{"compound": "C", "space_group": "Fd-3m, no. 227", "system": "substitutional Mg adjacent to substitutional Sn (Mg_C–Sn_C), charge -2, atom: Mg with 9 C at 1.81 to 2.24 Å and 1 Sn at 2.29 Å, part of the defect", "method": "r2SCAN ΔSCF", "remark": "such values missed their lab check, which had only other elements; one k-point can split like atoms by about 0.3 eV; the frozen core may make Mg's shifts 10 to 20% too large", "Mg 2p core-level binding energy shift relative to substitutional Mg on the C site in charge state -2 [eV]": 2.18, "Mg 2p BE shift due to initial-state effects, relative to the Mg-on-C defect at q = -2 [eV]": 2.13, "final-state screening term in ΔEB(Mg 2p) relative to Mg_C(q = -2) [eV]": 0.05}
{"compound": "rhombohedral LaAlO3", "space_group": "R-3c", "system": "Mg on Al's site next to interstitial H, charge -2, atom: Mg with 6 O at 1.99 to 2.06 Å and 1 H at 2.09 Å, part of the defect", "method": "HSE06 ΔSCF on r2SCAN geometries", "remark": "such values missed their lab check, which had only other elements; the frozen core may make Mg's shifts 10 to 20% too large", "Mg 2p core-level binding energy shift relative to substitutional Mg on the Al site in charge state -1 [eV]": 0.05}
{"compound": "4H-SiC", "system": "substitutional Mg impurity at the Si site adjacent to a substitutional P impurity at the Si site (Mg_Si–P_Si), 4H polytype, charge -1, on the Si site with 4 C at 1.88 to 1.89 Å, atom: Mg with 4 C at 2.07 to 2.11 Å, part of the defect", "method": "PBEsol ΔSCF on r2SCAN geometries", "remark": "such values missed their lab check, which had only other elements; the frozen core may make Mg's shifts 10 to 20% too large", "Mg 2p core-level binding energy shift relative to substitutional Mg on the Si site in charge state -2 [eV]": 0.47}